Calculated properties

1. hexagonal CdSe, ε_biax = -1.6% in the (112̄0) plane: DFT-PBEsol ε⊥ (normal to the (112̄0) plane) 1.890 %
2. ordered CdS₀.₅Se₀.₅ [P3m1], ε_biax = +1.5% in the (112̄0) plane: DFT-PBEsol ε⊥ (normal to the (112̄0) plane) -1.621 %
3. GaAl₂As₃ [P3m1], ε_biax = +1% in the (112̄0) plane: DFT (r2SCAN) ε⊥ (normal to the (112̄0) plane) -0.530 %
4. moissanite-6H (SiC), ε_biax = -1.2% in the (112̄0) plane: DFT-PBEsol ε⊥ (normal to the (112̄0) plane) 0.461 %